* hexagonal diiron phosphide, (21-31) surface: r2SCAN specific surface energy 1.6 J/m²
* Ba<sub>2</sub>K<sub>2</sub>SCl<sub>4</sub> (Pmm2, orthorhombic): r2SCAN theoretical minimum direct band gap 2.44 eV
* Ge<sub>3</sub>C<sub>3</sub>Sb<sub>2</sub> (P-1, triclinic): r2SCAN+rVV10 volume per atom 21 A^3/atom
* Ni<sub>2</sub>Cu<sub>3</sub>AgGe<sub>2</sub>S<sub>8</sub> (P2, monoclinic), double counting: fixed, bands: r2scan, kelvin: 600: r2SCAN+DMFT at 600 K with a fixed double counting minimum of the magnetic-ion character at the VBM and at the CBM (DMFT, 0 if gapless or if the gap is set by a wide band) 0.00 %
* BiInCdTe (P2/m, monoclinic): r2SCAN+rVV10 magnetic moment 0.0 Bohr magnetons per atom
* Fe<sub>4</sub>WNb (P6<sub>3</sub>mc, hexagonal): r2SCAN max. atomic moment 2.68 μB, saturation magnetisation μ_0M_s 1.48 T, unsigned degree of spin polarisation at E<sub>F</sub> 18 %, energy of the lowest non-ferromagnetic order relative to the ferromagnetic state 33 meV per magnetic atom
* ScAlO<sub>2</sub>H<sub>2</sub>F<sub>4</sub> (Imma, orthorhombic): derived from DFT (r2SCAN) band gap of the r2SCAN starting point for G0W0 5.77 eV
* Zn<sub>2</sub>Co<sub>3</sub>Mg (P4/mmm, tetragonal): r2SCAN heat of formation 0.0 eV atom⁻¹